Computed values

W13NbTa2 (Amm2, #38) | r²SCAN | density of states within about 0.4 eV of the Fermi level: 0.370 states/eV per atom | energy of mixing from Ta3W13 and Nb3W13 in the Amm2 structure: -1.792 meV/atom
ordered Sn0.25Si0.75 (P3m1, #156) | r²SCAN | density of states within about 0.4 eV of the Fermi level: 0.096 states/eV per atom
InIr8 (I4/mmm, #139), Co at the Ir position (Co_{Ir}) (next to 2 In and 10 Ir), 1/24 substitution | r²SCAN | density of states within about 0.4 eV of the Fermi level: 1.065 states/eV per atom | spin polarisation near the Fermi level: 0.10 % | net spin moment of the cell: 2.45 μB | largest spin moment on one atom: 2.040 μB
Ni7Pd2Fe2Mn (P-4m2, #115), Au at the Pd position (Au_{Pd}), 1/8 substitution | r²SCAN | density of states within about 0.4 eV of the Fermi level: 0.554 states/eV per atom | spin polarisation near the Fermi level: -49.88 % | net spin moment of the cell: 63.72 μB | largest spin moment on one atom: 3.889 μB
MoPt6Pd (P4/mmm) | MS-PBEl | density of states within about 0.4 eV of the Fermi level: 0.944 states/eV per atom
Al3Ir (P63/mmc, #194), Ga at the Ir position (Ga_{Ir}), doped with 25% gallium | LDA | density of states within about 0.4 eV of the Fermi level: 0.325 states/eV per atom
MgY2N (P63/mmc), Cd substituting for Mg, 1 in 8 | LDA | density of states within about 0.4 eV of the Fermi level: 0.841 states/eV per atom
In5RhYb (P4/mmm, #123), La at the Yb position (La_{Yb}), 1/4 substitution | r²SCAN (remark: doubtful) | density of states within about 0.4 eV of the Fermi level: 1.071 states/eV per atom